Calculated properties

We ran MACE-MPA-0 (machine-learned potential) on Na6O2ClI (P4/mmm) and found that its second-order elastic constant C44 is 21.33 GPa.

When WZ GaAs is calculated with DFT (PBE), the second-order elastic constant C44 is 31.67 GPa.

When Al2 C1 Hf4 N1 (No. 164) is calculated with SevenNet-l3i5 (machine-learned potential), the second-order elastic constant C44 is 69.54 GPa, the polycrystalline Poisson's ratio ν (Hill average) is 0.308, the polycrystalline longitudinal elastic wave velocity vl is 4.728 km/s, the isotropic aggregate VS is 2.492 km/s and the θD from elastic constants is 326.0 K.

We ran rev-vdW-DF2 on Ge1 S1 Se1 (No. 156) and found that its second-order elastic constant C44 is 10.32 GPa.

When C3 Hf1 N1 Zr3 (No. 160) is calculated with PET-OMAD-S (machine-learned potential), the second-order elastic constant C44 is 177.7 GPa, the polycrystalline Poisson's ratio ν (Hill average) is 0.221, the polycrystalline longitudinal elastic wave velocity vl is 7.170 km/s, the isotropic aggregate VS is 4.290 km/s and the θD from elastic constants is 611.0 K.

When Mg1 Pb2 S1 Se2 (No. 164) is calculated with PET-OMat-S (machine-learned potential), the second-order elastic constant C44 is 35.74 GPa, the polycrystalline Poisson's ratio ν (Hill average) is 0.284, the polycrystalline longitudinal elastic wave velocity vl is 3.582 km/s, the isotropic aggregate VS is 1.968 km/s and the θD from elastic constants is 220.7 K.

We ran PET-OMat-S (machine-learned potential) on SnCd2SeTe2 (P-3m1) and found that its second-order elastic constant C44 is 23.13 GPa, its polycrystalline Poisson's ratio ν (Hill average) is 0.306, its polycrystalline longitudinal elastic wave velocity vl is 3.333 km/s, its isotropic aggregate VS is 1.763 km/s and its θD from elastic constants is 192.6 K.

We ran DFT (PBE) on Hf5SiN8 (F-43m) and found that its second-order elastic constant C44 is 109.2 GPa, its polycrystalline Poisson's ratio ν (Hill average) is 0.294, its polycrystalline longitudinal elastic wave velocity vl is 6.112 km/s, its isotropic aggregate VS is 3.304 km/s and its θD from elastic constants is 473.2 K.

When Al1 As1 P1 Tl1 (No. 156) is calculated with PET-MAD-S 1.6+D3(BJ) (machine-learned potential), the second-order elastic constant C44 is 23.31 GPa, the polycrystalline Poisson's ratio ν (Hill average) is 0.308, the polycrystalline longitudinal elastic wave velocity vl is 4.278 km/s, the isotropic aggregate VS is 2.254 km/s and the θD from elastic constants is 257.2 K.

When Al1 Au3 (No. 221) is calculated with DFT (PBEsol), the second-order elastic constant C44 is 33.97 GPa, the polycrystalline Poisson's ratio ν (Hill average) is 0.423, the polycrystalline longitudinal elastic wave velocity vl is 3.545 km/s, the isotropic aggregate VS is 1.291 km/s and the θD from elastic constants is 171.6 K.

We ran DFT (PBE) on Cu (No. 225) and found that its second-order elastic constant C44 is 76.74 GPa, its polycrystalline Poisson's ratio ν (Hill average) is 0.340, its polycrystalline longitudinal elastic wave velocity vl is 4.829 km/s, its isotropic aggregate VS is 2.379 km/s and its θD from elastic constants is 346.6 K. In experiments on it, the C44 is 75 GPa (single crystal, 300 K), the Poisson's ratio is 0.33 (fcc, approximate), the longitudinal speed of sound is 4700 m/s, or 4.7 km/s (typical value), the transverse speed of sound is 2325 m/s (298 K, annealed) and the Debye temperature is 315 K (3-layer polytype, calorimetric, Debye curve matched to heat capacity at half of 3R).

We ran PET-OMat-S (machine-learned potential) on Mn1 P2 Ti1 (No. 164) and found that its second-order elastic constant C44 is 135.2 GPa, its polycrystalline Poisson's ratio ν (Hill average) is 0.227, its polycrystalline longitudinal elastic wave velocity vl is 7.095 km/s, its isotropic aggregate VS is 4.217 km/s and its θD from elastic constants is 569.9 K.

We ran PBE+D2 on CsCl-type MgAg and found that its second-order elastic constant C44 is 48.22 GPa, its polycrystalline Poisson's ratio ν (Hill average) is 0.288, its polycrystalline longitudinal elastic wave velocity vl is 4.434 km/s, its isotropic aggregate VS is 2.418 km/s and its θD from elastic constants is 301.6 K. As measured, it has a C44 of 47.55 GPa (beta', single crystal, 300 K).

When Al1 Nb6 Pt1 (No. 115) is calculated with PET-OMat-S (machine-learned potential), the second-order elastic constant C44 is 52.39 GPa.

When Ga1 In1 S3 (No. 161) is calculated with SevenNet-l3i5+D3(BJ) (machine-learned potential), the second-order elastic constant C44 is 6.30 GPa, the polycrystalline Poisson's ratio ν (Hill average) is 0.413, the polycrystalline longitudinal elastic wave velocity vl is 4.354 km/s, the isotropic aggregate VS is 1.676 km/s and the θD from elastic constants is 207.4 K.

When CdHgZnTe3 (P3m1) is calculated with MACE-MPA-0 (machine-learned potential), the second-order elastic constant C44 is 12.02 GPa, the polycrystalline Poisson's ratio ν (Hill average) is 0.329, the polycrystalline longitudinal elastic wave velocity vl is 3.028 km/s, the isotropic aggregate VS is 1.530 km/s and the θD from elastic constants is 156.9 K.